Computed values

Compound & Symmetry & System & Functional & Remark & Magnetic moment per atom [μB/atom] \\
\hline
NbV & Pm-3m & on the lattice of NbW & rSCAN & doubtful & 0.66 \\